Simulation summary

trirutile-type magnesium tantalate (uniaxial [001] strain of +1.6%) was studied in GGA-PBE (remark: doubtful), where its directionally averaged hole effective mass (harmonic mean) equals 1.822 mₑ.
Within LAK, HfV3O8 (space group Cmmm) is found to have a N(E) within ~0.4 eV of EF of 0.392 states/eV per atom, an electron spin polarization in an energy window around EF of 99.99 % and a highest spin moment of any atom of 1.141 μ_B.
tetragonal CuMn2S4Sc (space group P4/mmm, no. 123) (external pressure of 8 GPa) was studied in GGA-PBE, where its net magnetic moment μ equals 0.27 μ_B/atom.
Within GGA-PBE, hexagonal GaO7PSr3 (space group P63mc, no. 186) (using the Ba3GaPO7 cell parameters) is found to have a mean distance to the closest neighbouring atom of 1.871 Å and a mean distance between the Sr site and its first-shell neighbors of 2.640 Å.
Experiment gives unstrained GaP (F-43m) a smallest direct gap of 2.74 eV. zinc blende gallium phosphide (under biaxial strain of -3% in the (001) plane) was studied in GGA-PBE, where its calculated Eg (direct) equals 1.747 eV.
Within GGA-PBEsol, trigonal IMgPZn (space group P3m1, no. 156) is found to have a calculated Eg (direct) of 0.768 eV.
hexagonal Mn3Sn (space group P63/mmc, no. 194) was studied in GGA-PBE (remark: doubtful), where its N(E) within ~0.2 eV of EF equals 0.865 states/eV per atom and its electron spin polarization in an energy window around EF equals 8.49 %.
Experimentally, unstrained ZnGeN2 (orthorhombic, Pna21) has a band gap of 3.3 eV. Within PBEsol+D3(BJ), rhombohedral zinc germanium nitride (space group R3m, no. 160) (using the ZnSiN2 cell parameters) is found to have a calculated energy gap of 0.00 eV.